* SrGa₂O₄ (P2₁/c, monoclinic), holes in the valence band: HSE06 + spin-orbit coupling (remark: The holes are so heavy that they may hop rather than move in bands, which the calculation assumes) thermoelectric power at 600 K and a carrier density of 1e+18 cm⁻³ 744 μV/K, thermoelectric power at 600 K and a carrier density of 1e+19 cm⁻³ 545 μV/K, thermoelectric power at 600 K and a carrier density of 1e+20 cm⁻³ 346 μV/K, thermoelectric power at 600 K and a carrier density of 1e+21 cm⁻³ 132 μV/K
* MgAl₂SiN₄ (I-42m, tetragonal): r2SCAN Fröhlich polaron constant α of conduction electrons 0.801, electron polaron binding energy 89 meV, electron polaron effective mass 0.46 m_0, average LO phonon energy 110 meV
* Bi₃Ga₅O₁₂ (Ia-3d, cubic): HSE06 ε_inf 4.73, refractive index 2.18, optical anisotropy Δn 0.000, R (below Eg) 0.137, electronic polarisability 32.6 Å³ per formula unit
* MnCrVS₄ (Cm, monoclinic): r2SCAN (remark: without LO-TO splitting) top zone-centre optical mode 361 cm^-1
* CaB2N2H10 (C2): r2SCAN powder SHG coefficient 0.32 pm/V, largest second-harmonic generation d coefficient for all-parallel polarisations 0.46 pm/V, Miller coefficient 0.054 pm/V
* LiBiPd₂O₄ (P4/nmm, tetragonal): r2SCAN + spin-orbit coupling (remark: The undoped crystal's own electrons and holes change the coefficient by 10 μV/K or more up to 10¹⁸ per cm³ at 600 K and up to 10¹⁹ at 900 K, and the second set's often at heavier doping and lower temperature too. Those values, of which some even have their sign reversed, hang on the gap, and on giving electrons and holes the same relaxation time. r2SCAN usually makes a gap too narrow. HSE06 gives these bands a gap of 1.66 eV) intrinsic electrical conductivity in the a direction divided by the relaxation time at 300 K 1.6e-05 ×10¹⁸ per Ω m s, intrinsic electrical conductivity in the a direction divided by the relaxation time at 600 K 0.015 ×10¹⁸ per Ω m s, intrinsic electrical conductivity in the a direction divided by the relaxation time at 900 K 0.18 ×10¹⁸ per Ω m s, σcc/τ at zero doping and T = 300 K 1.8e-05 ×10¹⁸ per Ω m s, σcc/τ at zero doping and T = 600 K 0.015 ×10¹⁸ per Ω m s, σcc/τ at zero doping and T = 900 K 0.18 ×10¹⁸ per Ω m s
* Ag₂SiSe₃ (Cmc2₁, orthorhombic): r2SCAN + spin-orbit coupling (remark: The undoped crystal's own electrons and holes change the coefficient by 10 μV/K or more up to 10¹⁸ per cm³ at 900 K, and the second set's often at heavier doping and lower temperature too. Those values hang on the gap, and on giving electrons and holes the same relaxation time. r2SCAN usually makes a gap too narrow. HSE06 gives these bands a gap of 1.47 eV) Seebeck coefficient at zero doping and 600 K with 1/τ(E) ∝ DOS(E) -781 μV/K, Seebeck coefficient at zero doping and 900 K with 1/τ(E) ∝ DOS(E) -522 μV/K
* Sr₃Ag₂ (R-3, rhombohedral): r2SCAN Tc with μ* = 0.10 0.00 K, Tc with μ* = 0.16 0.00 K
* Ca2Ti3O8 (C2/m), electrons: HSE06 + spin-orbit coupling thermoelectric power at 900 K and a carrier density of 1e+18 cm⁻³ -792 μV/K, thermoelectric power at 900 K and a carrier density of 1e+19 cm⁻³ -594 μV/K, thermoelectric power at 900 K and a carrier density of 1e+20 cm⁻³ -396 μV/K, thermoelectric power at 900 K and a carrier density of 1e+21 cm⁻³ -205 μV/K
* SnGeVO₆ (P4₂nm, tetragonal): r2SCAN+U 298 K rms displacement ⟨u_c²⟩^(1/2) of oxygen atoms 0.060 Å, u_rms,⊥c(O, 298 K) 0.070 Å
* SrGd₂O₄ (Pnma, orthorhombic), inner-shell 1s electrons of O atoms, reference: IrO2, in space group 136: r2SCAN EB measured from E_VBM 527.49 eV, ΔBE -2.51 eV, core-level shift in the initial-state approximation -3.89 eV, final-state contribution to the core-level shift 1.39 eV
* AgCd₂GaS₄ (I-42m, tetragonal): r2SCAN + spin-orbit coupling intrinsic carrier density at 900 K 8.4e+15 cm⁻³
* Cu2Al3 (P-3m1): r2SCAN temperature coefficient of resistivity at 300 K 0.39 % per K, electrical resistivity at 77 K 0.79 μΩ·cm, electrical resistivity ρ at 300 K of a 8 nm wire oriented along the most favourable of the three axes 24 μΩ·cm, current-weighted average electron MFP ⟨ℓ⟩ at 300 K 22 nm, Drude scattering time τ at 300 K 19 fs, electronic thermal conductivity from the Wiedemann–Franz law at 300 K 110 W m-1 K-1
* Fe3Co4Ge2 (P-3m1): r2SCAN percent change in lattice parameter a per 1% change in volume 0.32, axial strain εc (%) at a volume strain of 1% 0.35
* NaInO₂ (R-3m, rhombohedral), at 300 K: r2SCAN median heat-carrier speed in the least thermally conductive direction 2.5 km/s, median phonon scattering time for heat-carrying modes in the direction of poorest heat conduction 19 ps
* Ti3Si (P42/n): r2SCAN mean Ti on-site force constant 132 N/m, mean Si on-site force constant 187 N/m